DFT results

compound	space group	system	functional	remark	result
m-hafnium oxide	-	Y–H complex (Y$_\text{Hf}$–H$_\text{i}$), charge -1, spin 1/2, about C1 symmetry, nucleus: Hf with 7 O at 2.12 to 2.24 Å and 1 H at 2.33 Å, with the most spin	DD-PBE0 on HSE06 geometries	hardly checked against measurements for such a metal; this charge is never the stable one; the orbital term is left out, and may be large; the isotropic part lacks core polarization	¹⁷⁷Hf Fermi contact hyperfine interaction -12.4 MHz; ¹⁷⁷Hf anisotropic hyperfine parameter b (A∥ = a + 2b) 7.58 MHz
aqueous-phase Sn–O bond breaking by the OH⁻ anion in tin silicate modeled by the SnF$_{3}$-OSi(OH)$_{3}$ cluster	-	explicit solvation by 3 extra waters, 1 molar etchant, hydrolytic mechanism	LC-ωPBE-D3(BJ)/SMD//B3LYP-D4	this method missed its lab check; includes the metal's uptake of water; the metal may hold too few waters; forms with a further bridge, which can be much lower, were left out	relative Gibbs energy of the pre-reactive complex (25 °C, separated reactants as zero) -196.7 kJ/mol; free energy barrier to Sn–O bond breaking measured from the isolated reactants at 25 °C -143.3 kJ/mol; relative Gibbs energy of the post-reaction complex (25 °C, separated reactants as zero) -183.5 kJ/mol
2H-aluminum nitride	-	Ru incorporated on the Al sublattice, charge -1, spin 1, about C3v symmetry, nucleus: Ru with 4 N at 2.11 to 2.13 Å, part of the defect and with the most spin	HSE06	transition-metal guests' couplings missed their lab check; the ground state is unsure; the orbital term is left out, and may be large	isotropic HFCC of ¹⁰¹Ru 53.1 MHz; ¹⁰¹Ru anisotropic hyperfine constant b (A∥ = a + 2b) 29.9 MHz
magnesium fluoride (MgF$_{2}$)	P4$_{2}$/mnm	rutile structure, uniaxial tensile stress along [110]	PBEsol	past the first instability in r2SCAN	Cauchy stress at 10% tensile strain 12.4 GPa; Cauchy stress at 12.5% tensile strain 13.3 GPa; Cauchy stress at 15% tensile strain 13.6 GPa; Cauchy stress at 17.5% tensile strain 13.2 GPa
water-induced Si–O bond scission in aqueous Si(OH)F$_{2}$-OSiH$_{3}$ (a molecular model of SiO$_{2}$)	-	in neat water with 4 additional explicit waters, associative route	B3LYP-D4/C-PCM	this method missed its lab check	ΔG(lower → upper point) at T = 25 °C using the barrier-determining pair from ωB97M-V 45.2 kJ/mol
arsenic triselenide (As$_{2}$Se$_{3}$)	C2/m	K incorporated on the As sublattice, at the 4i position with 3 Se nearest neighbours at 2.47 Å on average	HSE06	this method missed its lab check	transition level (0/−2) above E$_{v}$ 0.28 eV; transition level (0/−2) below E$_{c}$ 0.74 eV
hexagonal gallium nitride	-	Ca–Mn complex (Ca$_\text{Ga}$–Mn$_\text{Ga}$), charge -1, spin 2, about Cs symmetry, nucleus: Ga with 4 N at 1.91 to 1.97 Å, 3.22 Å from the atom with the most spin, mean of 2 alike	DD-PBE0 on HSE06 geometries	the isotropic part lacks core polarization	A$_{iso}$(⁶⁹Ga) 25.8 MHz; b(⁶⁹Ga) (axial hf term, A∥ = a + 2b) 1.67 MHz
single Si vacancy at the Si-terminated (10-11) surface of C40 NbSi$_{2}$	-	as-cleaved surface cell kept, top atoms shifted to the lowest minimum found	RPBE + transition-state theory with r²SCAN vibrations	the same calculation in r2SCAN missed its lab check on pure metals' adatoms; its lowest form is 2 × Si vacancy plus Si adatom; a lower path may exist; this form of the face wouldn't be stable in equilibrium	log10 of the [010]-direction defect diffusion coefficient in cm²/s at 300 °C -10.4; lg(δD) for surface mass transport parallel to [010], δD in cm³/s, T = 100 °C, stoichiometric crystal -28.5; lg(δD) for surface mass transport parallel to [010], δD in cm³/s, T = 300 °C, stoichiometric crystal -22.0; lg(δD) for surface mass transport parallel to [010], δD in cm³/s, T = 400 °C, stoichiometric crystal -20.2
beta-silicon nitride	-	Cd incorporated on the Si sublattice, charge -1, spin 1/2, about Cs symmetry, nucleus: Cd with 4 N at 2.04 to 2.14 Å, part of the defect, 2.14 Å from the atom with the most spin	HSE06	the isotropic part lacks core polarization	¹¹¹Cd isotropic hyperfine coupling constant 65.9 MHz; axial hyperfine parameter b of ¹¹¹Cd (defined by A∥ = a + 2b) 4.49 MHz
wurtzite ZnO	P63mc	Ag on Zn's site next to a vacancy of Zn, net spin 1 μB at charge -2 and 0 μB at charge -3	HISS	the pair isn't bound at some charges; an unsure charge correction; such values missed their lab check	emission linewidth at 0 K for hole capture by the -3 charge state 0.37 eV
ZB indium phosphide	-	Rh incorporated on the In sublattice, μ$_{tot}$(q = +1) = 1 μB, μ$_{tot}$(q = 0) = 2 μB	DD-r²SCAN	the spin is unsure; such values missed their lab check	vertical emission energy for radiative electron capture at charge state +1 0.75 eV; vertical photoionisation energy for electron release from charge state 0 1.09 eV; E$_{em}$^vert (h⁺ capture, initial q = 0) 0.39 eV; optical ionization energy (vertical) for hole detrapping from charge +1 0.73 eV
otherwise clean AlSb(110)	-	reaction C2H5* → C2H5(g) (desorption of a radical) at a surface Al atom, a neighbouring Sb bears nothing, 1.61 nm² cell	RPBE//r²SCAN+rVV10	not checked against measurements	E$_{desorption}$ 1.15 eV
β-gallium oxide	-	Ti–vacancy complex (Ti$_\text{Ga}$–V$_\text{O}$), Ga site: 6-fold O coordination, mean distance 2.00 Å, O site: 3-fold Ga coordination, mean distance 1.87 Å, net moment 1 μB (q = +2) and 0 μB (q = +1), metastable geometry for q = +2	r2SCAN	one charge is never the lowest (negative U); the pair isn't bound at some charges	mass-weighted displacement ΔQ between charge states +2 and +1 3.45 amu^½ Å; largest single-atom relaxation between charge states +2 and +1 0.25 Å
the aqueous cleavage of the Si-O bond of Si(CH3)(OH)2-OSiH3 (a cluster model of a low-k organosilicate) by HF2⁻	-	6 further explicit waters, etchant at 1 mol/L, associative path	ωB97M-V/SMD//B3LYP-D4	this method missed its lab check; the change with temperature is unreliable	Δ‡G at 80 °C (greatest increase from the reactants or any preceding local minimum) 76.6 kJ/mol; log10 of the per-bond transition state theory rate in s⁻¹ at 80 °C in 1 M etchant 1.5
Ge4SeS3	P-1	Cu on Ge's site, an ordered alloy, on the 2i site with 2 S + 1 Se neighbours at a mean 2.48 Å, in the growth that favours it most, with chemical potentials relative to the elements of -0.37 eV for Cu and 0 eV for Ge	r²SCAN+rVV10 with HSE06 band edges	the defect may not keep this charge in a larger cell; not checked against measurements	formation energy in the +1 charge state with the Fermi level at the valence band maximum 1.40 eV
V_O close to an interface of Si(001)/SiO$_{2}$/Al-doped HfO$_{2}$	-	2.3 Å into the amorphous SiO2 from interface 2, the first interface of SiO2 with HfO2, total charge 0, reaction: Si-Si + H2 → Si-H + H-Si	r²SCAN+rVV10 + transition-state theory with a kT/h prefactor	one path at one site in one model; not checked against measurements	log10 of the forward rate constant (s⁻¹) from the ZPE-corrected barrier at 125 °C -10.3; log10 of the forward rate constant (s⁻¹) from the ZPE-corrected barrier at 400 °C -0.6; zero-point-corrected log10 of the reverse reaction rate in s⁻¹ at 125 °C -20.3; zero-point-corrected log10 of the reverse reaction rate in s⁻¹ at 400 °C -6.5
amorphous InGaZnO_x (In/Ga/Zn molar ratio 1/2/1)	-	O atom (bonded to 2 Ga and 1 Zn; to 2 Ga and 2 Zn without the defect; 2.67 Å from the defect) at an O vacancy holding two H (charge 0; as two H on metals; the missing O was bonded to 2 Ga and 1 Zn; nearest metals Ga at 1.7 Å, Zn at 2.6 Å, Ga at 2.6 Å, Ga at 3.1 Å and Ga at 3.1 Å)	r2SCAN	not checked against measurements; a learned potential made the glass; includes a lasting rearrangement of the glass; with the core hole its sign may differ	initial-state contribution to the O 1s binding energy shift from the average over O atoms in the defect-free film -0.35 eV; initial-state oxygen 1s core-electron binding energy minus that of the same atom without the defect -0.51 eV
the reaction Al(CH3)3Cl* → Al(CH3)2Cl* + CH3* on Mo(321)	-	-	harmonic transition-state theory on r²SCAN+rVV10//rev-vdW-DF2	the same calculation in rev-vdW-DF2 missed its lab check on barriers; no saddle, as the path falls straight to the products; further bonds break past the saddle	200 °C forward rate constant, log10(k/s⁻¹) 12.8; 300 °C forward rate constant, log10(k/s⁻¹) 12.7; 400 °C forward rate constant, log10(k/s⁻¹) 12.5; log10 of the backward rate constant in site⁻¹ s⁻¹ at 300 °C and unit coverages -1.0
surface step Si$_{3}$H$_{8}$* + Cl* → SiH$_{3}$SiH$_{2}$SiH$_{2}$* + HCl* on the Si-terminated Mo$_{3}$Si(110) surface carrying 8.9 preadsorbed Cl per nm²	-	surface cell area 1.35 nm²	RPBE//rev-vdW-DF2	the barrier may be too high, as the path starts above the reactants' lowest state; the layer rearranges into a higher form than its reference, and a lower one may exist; it binds differently on the clean surface	TS energy shift, covered minus clean surface, gas-referenced 6.46 eV
InAl$_{3}$P$_{4}$	P-43m	Zr incorporated on the In sublattice, atomically ordered alloy, growth limit most favourable to defect formation, zirconium and indium chemical potentials of -2.37 and 0 eV, respectively, measured from the elements	r²SCAN with HSE06 band edges + a polaron self-interaction correction	not checked against measurements	formation energy in the 0 charge state with the Fermi level at the valence band maximum 2.63 eV
non-crystalline SnO$_{2}$	-	reaction Sn-O + HBr → Sn-Br + H-O of one molecule with one Sn-O bond, one scissile bond of 2.23 Å selected for a low-lying transition state, with 6 O around the target Sn and 3 Sn around the leaving O, whose other bonds are at 99° and 147° to it	r²SCAN+rVV10	this method missed its lab check on reaction energies; a learned potential made the glass; other bonds change too; the search is unsure in glasses with a metal; the molecule splits at another bond first; the energy may include a settling of the glass	reaction energy ΔE referenced to the isolated molecule and the bare glass, negative if favorable 0.56 eV
bare Al(111)	-	surface Al atom (bonded to 9 Al, and to Si of the adsorbate; level with the adsorbate-free surface's top heavy atom) beside the adsorbed product of the step SiH2Cl* → SiH2* + Cl* (earlier: SiH2Cl2 dissociates at its bond to Cl), coverage 0.91 per nm²	r²SCAN+rVV10	the product may have lower forms	lower end of the Al–Al bond-length range 2.76 Å; Al-Al bond length (max) 2.96 Å; r(Al_surf–Si_ads) 2.71 Å
HZO (HfZrO$_{4}$)	Pc	Sc incorporated on the Hf sublattice, polar orthorhombic phase, Hf and Zr in alternate (001) planes, charge 0, spin 1/2, about C1 symmetry, nucleus: O with 2 Zr at 2.04 to 2.14 Å and 1 Hf at 2.15 Å, 2.77 Å from the atom with the most spin	DD-PBE0 on HSE06 geometries	a lower, rearranged state exists	isotropic ¹⁷O HFCC -4.76 MHz; uniaxial hyperfine constant b of the oxygen-17 nucleus (A∥ = a + 2b) -4.54 MHz; ¹⁷O quadrupole coupling constant 2.17 MHz; Voronoi spin population of the atom 0.024 electrons
amorphous InGaZnO_x (In/Ga/Zn molar ratio 4/1/1)	-	In atom (bonded to 5 O; 2.26 Å from the defect) at an O vacancy holding one H (charge +1; as H on metal; the missing O was bonded to 4 In; nearest metals In at 2.1 Å, In at 2.2 Å, In at 2.3 Å, In at 2.8 Å and In at 3.8 Å)	r2SCAN	not checked against measurements; a learned potential made the glass; without the cell's charged background, about 0.2 eV higher per unit of positive charge; with the core hole its sign may differ	initial-state contribution to the In 1s binding energy shift from the average over In atoms in the defect-free film 0.59 eV; initial-state indium 1s core-electron binding energy minus that of the same atom without the defect 0.36 eV
Si–H bond scission by F⁻(aq) in the silicon model cluster SiH(SiH$_{3}$)$_{2}$–H	-	6 additional explicit H₂O, etchant at 1 mol L⁻¹, associative reaction path	r²SCAN-D4/SMD//B3LYP-D4	this method missed its lab check	Δ‡G at 25 °C (greatest increase from the reactants or any preceding local minimum) 94.9 kJ/mol; log10 of the per-bond transition state theory rate in s⁻¹ at 25 °C in 1 M etchant -3.8
Ge(100)-(2×1), with one SH and one H on each dimer, and every SH on the same side of the row	-	reaction S-H* + WF6 → S-WF5* + HF (first ligand exchange), 1.28 nm² cell	transition-state theory on r²SCAN+rVV10	this method missed its lab check on barriers	log₁₀ of the first-order rate constant for reaction from the adsorbed state, in s⁻¹, at 300 °C 3.1; log₁₀ of the first-order rate constant for reaction from the adsorbed state, in s⁻¹, at 400 °C 4.2
amorphous In$_{2}$O$_{3}$ (a-In$_{2}$O$_{3}$)	-	metal with a share of the trapped electrons at interstitial H (charge -1; with two electrons trapped on metals)	LAK ΔSCF on r²SCAN geometries	not checked against measurements; a learned potential made the glass; most sites may ionize in a larger cell; some sites aren't minima in HSE06; most sites include a lasting rearrangement of the glass; most sites are probably less stable than at charge +1	1σ spread of the In 3d core-level binding-energy shift over 63 sites where that atom is In 0.23 eV
layered hexagonal GaN alloyed with In (16.7% of the cation sublattice), flat layers imposed	-	pinned to the wurtzite polymorph's (0001) surface mesh, biaxial in-plane strain of -1%, cation disorder from a single Ga$_{40}$In$_{8}$N$_{48}$ SQS	LDA	not checked against measurements	lattice parameter a 3.178 Å; c 5.292 Å
β-ZrF$_{4}$(100) bearing one additional ZrF$_{4}$ unit	-	reaction Zr(NMe2)3* + F* + Ga(NMe2)3(g) → Zr(NMe2)4* + GaF(NMe2)2(g) at the added Zr atom (originally bonded to 6 F), 1.54 nm² surface cell	r²SCAN+rVV10	not checked against measurements; a state may be metastable	ΔE of ligand uptake 0.98 eV
one adsorbed Hf atom on an Ag(100) substrate	-	-	r²SCAN+rVV10	this method missed its lab check on barriers	surface migration energy by the hopping mechanism, easiest direction 0.732 eV; E$_{exch}$, barrier for swapping with a top-layer atom 0.363 eV
the gas-phase addition WOCl4 + H2S → W(OH)(SH)Cl4	-	-	ωB97X-D3(BJ)	-	W partial charge in the first reactant (Hirshfeld scheme) 0.69 e; length of the hydrogen–sulfur bond that reacts in the second reactant 1.34 Å; second-reactant Mayer bond order for the H–S bond that undergoes reaction 0.99
Zr substituted for Al at the (211) twin boundary of θ-phase CuAl$_{2}$	-	substitutional at the most open Al site, one solute per 0.74 nm²	r2SCAN	not checked against measurements	segregation energy E$_{seg}$ (zero: solute substituting in bulk CuAl$_{2}$, negative: bound) 0.13 eV